Calculated properties

Calculations on a sheet of V2S3Se (+2% biaxial strain in its plane) with PBEsol yield a computed band gap of 0.00 eV. Calculations on willemite-II silicon nitride with HSE06@PBE yield a computed band gap of 5.52 eV. In the lab, Si3N4 (amorphous) shows a band gap of 5.0 eV (approximate value). Calculations on ordered Sn0.25Si0.25Ge0.5 (space group P3m1) (uniaxial strain ∥ [1-100]: +3%) with PBE yield a computed band gap of 0.00 eV. Calculations on VSTe (space group P-3m1) with PBE+D3(BJ) yield a computed band gap of 0.00 eV. With PBE, we obtain for ordered Ta0.5Nb0.5P (space group Pmmn) a computed band gap of 0.00 eV. Calculations on Rb2PtF6 (rubidium hexafluoroplatinate(IV)) (space group P-3m1) (with the lattice vectors of K2PtF6) with HSE06 yield a computed band gap of 4.79 eV. Calculations on cubic double perovskite Ba2YBiO6 with GW (G₀W₀@PBEsol) yield a computed band gap of 3.45 eV. Calculations on SrMgS2 (space group P4/mmm) with WC yield a computed band gap of 1.53 eV. Calculations on Mg3CdGe4O8 (space group Pm) with PBE yield a computed band gap of 1.39 eV. Calculations on ordered In0.5Ga0.5Se0.5Te0.5 (space group P3m1) with HSE06@PBE yield a computed band gap of 0.83 eV. With PBE, we obtain for HfSi2O6 (space group C222) a computed band gap of 4.95 eV. With PBE, we obtain for Rb2PdAgF6 (space group I4/mmm) a computed band gap of 0.00 eV. Calculations on tetragonal PbTiO3 (space group P4mm) (+2% biaxial strain in the (110) plane) with mBJ yield a computed band gap of 2.65 eV. Calculations on zinc-blende AlAs (space group F-43m) (at 3 GPa) with GW (G₀W₀@PBE) yield a computed band gap of 2.01 eV. Experimentally, AlAs (cubic, F-43m) at ambient pressure has a band gap of 2.16 eV (indirect). With PBEsol+D3(BJ), we obtain for Zn8S2Se3Te3 (space group Pm) (-4.5% biaxial strain in the (001) plane) (remark: doubtful: the gap is so narrow that the bands may be crossed or inverted) a computed band gap of 0.11 eV. With PBE, we obtain for LaYLuScO6 (space group R3) a computed band gap of 4.02 eV. Calculations on pyrite-type CdSe2 with PBEsol yield a computed band gap of 0.56 eV. Calculations on Pd5InP (space group P4/mmm) with PBEsol yield a computed band gap of 0.00 eV. Calculations on W2TiVO8 (space group Immm) with HSE06 (remark: not the ground state) yield a computed band gap of 0.00 eV. Calculations on ScBi2GaO6 (space group R3) with B3LYP yield a computed band gap of 4.68 eV. With r2SCAN+D3(BJ), we obtain for AsS (arsenic monosulfide) (space group P63/mmc) a computed band gap of 0.00 eV. Measurements on AsS (realgar, P21/c) find a band gap of 2.5 eV. Calculations on Mg2STe (space group P3m1) (+2% biaxial strain in the (11-20) plane) with GW (G₀W₀@LDA) yield a computed band gap of 2.33 eV. With HSE06, we obtain for Cs2NaBiF6 (space group Fm-3m) a computed band gap of 6.44 eV. With PBE, we obtain for Pt5Pd2NiSi8 (space group Pm) (uniaxial strain ∥ [010]: +1.2%) a computed band gap of 0.00 eV. With WC, we obtain for Al5P4As (space group Imm2) (-3% uniaxial strain along [100]) a computed band gap of 0.98 eV. With PBEsol, we obtain for CoPd (space group R-3m) (-1% uniaxial strain along [0001]) a computed band gap of 0.00 eV. Experiment gives unstrained Pd0.5Co0.5 (alloy) a band gap of 0 eV (metallic, no gap). Calculations on ordered Hf0.5Zr0.5NiSi2 (space group Pm) with RPBE yield a computed band gap of 0.00 eV. With PBEsol, we obtain for ordered Hf0.75Zr0.25O2 (space group Amm2) a computed band gap of 4.33 eV. With rSCAN, we obtain for ordered PbZr0.5Ti0.5O3 (space group Imm2) (+2.25% [001]/[010] shear strain) a computed band gap of 2.76 eV. With HSE06, we obtain for NaYF4 (sodium yttrium fluoride) (space group R-3m) ([0001] axis strained by +1.5%, remaining dimensions unchanged) a computed band gap of 8.80 eV. Calculations on ordered Mg0.5Zn0.5Te (space group P-4m2) with GW (G₀W₀@PBE) yield a computed band gap of 2.62 eV. Calculations on stannite-type CZTSe (+1.5% biaxial strain parallel to (001)) with PBEsol+U yield a computed band gap of 0.00 eV. When unstrained Cu2ZnSnSe4 (tetragonal, I-4) is measured, the band gap is 1.0 eV.